First-principles data

amorphous In-Zn oxide (In:Zn = 1:5), O atom (of a hydroxyl; neighbours Zn at 1.99 Å (which has 4 O), Zn at 2.04 Å (4 O), Zn at 2.16 Å (5 O); H at 1.024 Å; 1.02 Å from the defect) at interstitial H (charge +1; as a hydroxyl; nearest metals Zn at 2.2 Å, Zn at 2.4 Å, Zn at 2.5 Å, Zn at 2.6 Å and Zn at 3.0 Å)
functional: LAK on r2SCAN geometries
remark: such values missed their lab check; a learned potential made the glass; includes a lasting rearrangement of the glass; the sign means little, as η is near 1
quadrupole coupling C_Q of ¹⁷O: -2.94 MHz
field-gradient asymmetry η: 0.88

HCOOH* → COOH* + H* on Mo(110) precovered with 1.7 C6H6/nm², slab cell with a surface area of 1.75 nm²
functional: harmonic transition-state theory on r2SCAN+rVV10//rev-vdW-DF2
remark: the same calculation in rev-vdW-DF2 missed its lab check on clean surfaces' barriers; the barrier may be too high, as the path starts above the reactants' lowest state
log10 of the forward rate constant in s⁻¹ (200 °C): 11.0
log10 of the forward rate constant in s⁻¹ (300 °C): 11.4
log10 of the forward rate constant in s⁻¹ (400 °C): 11.8
log10 of the backward rate constant in s⁻¹ (300 °C, per site at unit coverages): 5.0

La- and Nb-codoped o-ZrO2 (Pca2₁), La at 6.25% and Nb at 6.25% of the cation sublattice, in-plane lattice fixed to the polar phase's (001) plane at -2% biaxial strain, most stable orientation of this phase, one Zr28La2Nb2O64 special quasirandom structure
functional: r2SCAN+rVV10
effective coordination number of O: 3.3
mean bond length of O: 2.140 Å

interstitial O in amorphous In-Ga-Zn oxide (In:Ga:Zn = 1:4:1), at a site where it rests at charge 0 as a peroxide ion, with O bonded to Ga at 1.94 Å, In at 2.22 Å, and O bonded to Ga at 1.93 Å, Ga at 2.27 Å, Fermi level at the conduction band minimum, against ½O2
functional: DD-PBE0
remark: a learned potential made the glass; not checked against measurements, and a related check on crystals missed; one site in one model
formation energy (charge 0): 1.29 eV
formation energy (charge -2): -3.10 eV

zinc-blende ZnSe in F-43m, interstitial K
functional: r2SCAN
Bader charge of the K atom (defect charge +1): 0.66 e

3C-SiC crystal (F-43m) with 1.5×10²¹ vanadium atoms per cubic centimeter incorporated on 3.12% of its silicon sites, neutral dopants in a periodic supercell, lattice constants fixed at the undoped r2SCAN values, -42m site symmetry, without SOC
functional: LAK on r2SCAN geometries
remark: not checked against measurements; another form is close in energy, and other methods may prefer it
band velocity relative to the undoped band's (corrected for the array's band folding, conduction band, at the level that one electron per dopant would reach): 0.75
spectral weight kept by the unfolded band (conduction band, at the level that one electron per dopant would reach): 62 %
share of the band on V (conduction band, at the level that one electron per dopant would reach): 34 %
share of the band on the replaced atom before doping (conduction band, at the level that one electron per dopant would reach): 2.3 %

orthorhombic (Pca2_1) ZrO2(001) ferroelectric capacitor with Mo(110) electrodes at zero bias, 8 cation planes thick, bcc Mo strained to fit the film, abrupt single-domain model, polarization counted from cubic fluorite, with 1 O added for each outermost cation at its top interface, polarized away from the top interface
functional: r2SCAN+rVV10
remark: the same calculation in HSE06 missed its lab check
electron barrier (interface that the polarization points away from): 1.69 eV
electron barrier (interface that the polarization points toward): 1.38 eV
hole barrier (interface that the polarization points away from): 2.72 eV
hole barrier (interface that the polarization points toward): 3.02 eV

reaction Ru(PhEt)(chd)* → Ru(PhEt)* + chd* on Ru(10-15) precovered with 11.8 H per nm², 1.69 nm² cell, PhEt: ethylbenzene, chd: 1,3-cyclohexadiene
functional: r2SCAN+rVV10//rev-vdW-DF2
remark: the same calculation in rev-vdW-DF2 missed its lab check on clean surfaces' barriers; an adsorbate's ring lies on the surface, and has nearly left its metal; the barrier may be far too high, as the top wasn't joined to the reactant; no saddle, as the path falls straight to the products
energy of the proposed path's top above the adsorbed reactant: 0.90 eV